Calculated properties

La5Ag4In (P4/mmm) by r2SCAN => ρλ product along the least favorable axis 24.1 ×10⁻¹⁶ Ω m²
orthorhombic Ba$_{2}$Ga$_{3}$Si (Fmmm) by r2SCAN => shear modulus 39.1 GPa, Young's modulus 91.9 GPa, Poisson's ratio ν 0.17, mass density 5.09 g/cm3, K 46.7 GPa, universal anisotropy index (5G_V/G$_{R}$ + K$_{V}$/K$_{R}$ − 6) 0.15
monoclinic tantalum dioxyfluoride (TaO$_{2}$F) (Cc) by r2SCAN => shortest Ta–O bond length 1.87 Å, shortest Ta–F bond length 2.09 Å
rhombohedral Au$_{4}$ZnGa$_{2}$ (R$\bar{3}$m) by r2SCAN => interband ε$_{2}$ at 3 eV 7.7, interband ε$_{2}$ at 5 eV 3.9
Cu3P (P63cm) by r2SCAN => CIE L* 77, CIELAB red-green coordinate a* -2, b* -1, C* (CIELAB color) 2
ScZr3Mn8 (Cm) by r2SCAN => Fermi-level density of states 0.71 per eV per atom
monoclinic NaIn(SeO$_{4}$)$_{2}$ (C2/m) by r2SCAN => avg. Bader charge (Na) 0.91 e, avg. Bader charge (In) 2.11 e, avg. Bader charge (Se) 3.00 e, avg. Bader charge (O) -1.13 e
tetragonal AgSb$_{2}$F$_{11}$ (I4/mcm) by r2SCAN => mean Bader atomic volume of silver 20.5 Å3, mean Bader atomic volume of antimony 8.3 Å3, mean Bader atomic volume of fluorine 15.1 Å3